Calculated properties

Within transition-state theory on r²SCAN+rVV10, the reaction O-[C3H9Si]* + Hf(OiPr)4 → O-Hf(OiPr)3* + [C3H9Si]OiPr (Hf(OiPr)4 = tetraisopropoxohafnium) at a full inhibitor layer of (dimethylamino)trimethylsilane (bound by SiMe3(NMe2) + H* → SiC3H9* + C2H7N; 2.8 per nm²), less one molecule per cell, on amorphous SiO2 with 4.1 OH per nm² (1.45 nm² cell, gas at 10 Pa) (remark: not checked against measurements; crowded by its periodic images; from a constrained structure, not a true saddle; one patch of a glass that a learned potential made; the slab has a lower form; the top may be a constrained point on the way into the layer; with estimated vibrations) is found to have a log10 of the net turnover frequency in s⁻¹ at 150 °C, neglecting competing reactions of -1.7, a log10 of the net turnover frequency in s⁻¹ at 250 °C, neglecting competing reactions of -2.4 and a log10 of the net turnover frequency in s⁻¹ at 350 °C, neglecting competing reactions of -2.8.